With r2SCAN, we obtain for BaSn<sub>2</sub>Sr in Pmc2<sub>1</sub> a bulk modulus K of 34 GPa.
With r2SCAN+U, we obtain for F<sub>5</sub>NiSc in C2/c a CBM effective mass of 13.00 m₀.
With r2SCAN, we obtain for La4Rh2Au5 in P2/m (remark: metallic, and in good metals electrons carry most of the heat) a B/G ratio of 3.04, a v<sub>l</sub> of 2.95 km/s, a transverse speed of sound of 1.41 km/s, an average sound velocity of 1.59 km/s, a Debye temperature of 163 K and a minimum lattice thermal conductivity κ<sub>min</sub> of 0.38 W/m-K.
With r2SCAN+rVV10 shifted to the HSE06 gap, we obtain for C18H12Lu2O14 in P-1 an index of refraction at 28° to the b-axis for a wavelength of 589 nm of 1.69, an index of refraction at 589 nm along a principal axis tilted 23° from a of 1.74 and a principal refractive index at 589 nm (axis inclined 41° to c) of 1.92.
With r2SCAN, we obtain for InRu<sub>2</sub>Sn in P4/mmm a position of the reflectivity dip of 440 nm and a reflectance at the local minimum of the reflection spectrum of 37 %.
Calculations on Ge<sub>3</sub>Ir<sub>2</sub>Tb<sub>3</sub> in Cmcm with r2SCAN yield a Fermi-level DOS projected onto Tb 5d orbitals (per eV per Tb atom) of 0.39, a Fermi-level DOS projected onto Ir 5d orbitals (per eV per Ir atom) of 0.43, a Fermi-level DOS projected onto Ge 4s orbitals (per eV per Ge atom) of 0.016 and a Fermi-level DOS projected onto Ge 4p orbitals (per eV per Ge atom) of 0.28.
Calculations on AuBiPdRh in F-43m with r2SCAN yield a nearest-neighbour bond length d(Pd–Au) of 2.85 Å, a nearest-neighbour bond length d(Rh–Au) of 2.85 Å and a nearest-neighbour bond length d(Rh–Bi) of 2.85 Å.
With r2SCAN, we obtain for BiPd<sub>2</sub>Te in P-6m2 a N(E<sub>F</sub>) with SOC of 0.50 per eV per atom.
With r2SCAN, we obtain for Ni<sub>2</sub>P<sub>2</sub>Th in P4/nmm a Fermi-level DOS projected onto Th 6d orbitals (per eV per Th atom) of 0.18, a Fermi-level DOS projected onto Th 5f orbitals (per eV per Th atom) of 0.25, a Fermi-level DOS projected onto Ni 3d orbitals (per eV per Ni atom) of 0.49 and a Fermi-level DOS projected onto P 3p orbitals (per eV per P atom) of 0.28.
With r2SCAN, we obtain for Cu<sub>3</sub>Se<sub>3</sub>Sr in R-3 an unscreened Drude plasma energy of 2.15 eV, a lowest unscreened intraband plasma energy over electric-field directions of 1.50 eV, a first (lowest) plasmon energy of 1.46 eV, a transparency window width above the plasmon energy of 0.42 eV, an opaque-surface solar absorptance α<sub>sol</sub> of 69 % and a visible light transmission (VLT) through a 10 nm film of 86 %.
Calculations on H<sub>6</sub>HgK<sub>2</sub>Zn<sub>2</sub> in P-1 with r2SCAN yield a cell volume per atom of 18.8 Å3/atom.
With r2SCAN, we obtain for Au10Al2Bi in Fmmm a real relative permittivity (n² − k²) at 633 nm of -16 and an Im(ε) at 633 nm of 17.